compound & system & functional & remark & result \\
\hline
amorphous HfO$_2$ film surface with an areal OH density of 6.7/nm² & reaction O-H* + MoCl5 → O-MoCl4* + HCl at a full inhibitor layer of bis(dimethylamino)dimethylsilane (bound by SiMe2(NMe2)2 + H* → SiC4H12N* + C2H7N; 1.7 per nm²), less one molecule per cell,, 1.19 nm² of surface per supercell & r2SCAN+rVV10 & not checked against measurements; an unconfirmed saddle; one patch of a glass that a learned potential made & transition-state energy (relative to the separated reactants) -1.47 eV; shift of the transition-state energy by the inhibitor (inhibited less uninhibited surface, each at its best site) 0.47 eV \\
bare TiN(100) & RuO4 adsorbed on a full inhibitor layer of butanoic acid (bound by nPrCOOH → C4H7O2* + ½ H2; 5.6 per nm²), less one molecule per cell,, 1.78 nm² cell & rev-vdW-DF2//r2SCAN+rVV10 & not checked against measurements & molecular adsorption energy (negative if bound) -4.13 eV \\